Calculated properties

| Formula | Case | Method | Remark | Result |
|---|---|---|---|---|
| amorphous InGaZnO4 (cooled at 3 K/ps) | Ga atom (bonded to 4 O at 1.82 to 1.88 Å) (the higher in coupling of 2 such), defect-free, quenched sample 8 | HSE06 on r2SCAN geometries | such values missed their lab check; a learned potential made the glass | ⁷¹Ga quadrupole coupling constant (C_Q) 17.8 MHz |
| glassy Ga2O3 | Ga atom (bonded to 5 O; 3.81 Å from the defect) at an O vacancy holding two H (charge +2; as one H on metal and a hydroxyl; the missing O was bonded to 3 Ga; nearest metals Ga at 1.8 Å, Ga at 1.9 Å, Ga at 2.4 Å, Ga at 3.1 Å and Ga at 3.5 Å) | LAK on r2SCAN geometries | such values missed their lab check; a learned potential made the glass | ⁷¹Ga quadrupole coupling constant (C_Q) 15.4 MHz |
| a-InGaZnO (In:Ga:Zn = 1:3:2) | Ga atom (bonded to 4 O; 3.69 Å from the defect) at an O vacancy (charge +2; the missing O was bonded to 2 In and 2 Zn; nearest metals In at 2.0 Å, In at 2.2 Å, Zn at 2.7 Å, Zn at 3.2 Å and Zn at 3.7 Å) | r²SCAN | such values missed their lab check; a learned potential made the glass; the sign means little, as η is near 1 | ⁷¹Ga quadrupole coupling constant (C_Q) 8.9 MHz; EFG asymmetry parameter η 1 |